Task: estimate the HISS result for the (010) surface of MoRhP (Pnma) (3.9 Å film) (remark: doubtful: it includes the strain energy of another functional's geometry).
Answer: E_surf 2.55 J/m^2

Task: estimate the MACE-MPA-0 (machine-learned potential) result for a V3GaC(110) slab (Cmcm) (film 8.5 angstroms in thickness).
Answer: E_surf 2.69 J/m^2

Q: What does PBEsol give for the (100) surface of PdAuSn6Sb2 (C2) (11.6 Å film) (remark: doubtful: the cells may differ in a second way, such as a distortion that only some of them made, so their differences needn't come from the stated change)?
A: The E_surf is 0.44 J/m^2.

Q: What does PET-OMAD-S (machine-learned potential) give for an Ag8In3(100) slab (C2/m) (film 13.5 angstroms in thickness)?
A: The E_surf is 1.06 J/m^2.

Q: What does HSE06 give for a Hf2Rh2Au(100) slab (P4/mbm) (film 3.7 angstroms in thickness) (remark: doubtful: it includes the strain energy of another functional's geometry)?
A: The E_surf is 1.89 J/m^2.

Task: estimate the LDA result for the (001) surface of CoAsTe (P213) (11.8 Å film) (remark: doubtful: it includes the strain energy of another functional's geometry).
Answer: E_surf 1.07 J/m^2

Q: What does r2SCAN+SOC give for a LuRhSn(10-10) slab (P-62m) (film 19.5 angstroms in thickness) (remark: doubtful: it includes the strain energy of another functional's geometry)?
A: The E_surf is 1.50 J/m^2.

Q: What does PET-OMat-S (machine-learned potential) give for an Y2NiAs2(11-20) slab (P63/mmc) (film 8.1 angstroms in thickness)?
A: The E_surf is 1.27 J/m^2.